| Formula | Space group | Method | Result |
|---|---|---|---|
| L12 TiZn3 | Pm-3m | r2SCAN | mass density 6.95 g/cm3; E_coh 2.49 eV/atom |
| CuN4NaTa2 | P-3m1, trigonal | r²SCAN, of the electrons alone, at long wavelengths | n 3.140; refractive index anisotropy (Δn) 0.996 |
| ordered K0.5Na0.5BeF3 | C2/c, monoclinic | HSE06 | theoretical lowest direct bandgap 9.79 eV |
| BiRhSe | P2_13, cubic | r2SCAN | high-frequency relative permittivity 26.94 |